Calculated properties

Q: What does LDA give for trigonal IrNi2Si4V2 [P3m1]?
A: The atomic volume is 14 Å³ per atom.

Task: estimate the GFN1-xTB (tight binding) result for monoclinic C2Ge2PbSi3 [Cm] (at 1.5 GPa).
Answer: atomic volume 18 Å³ per atom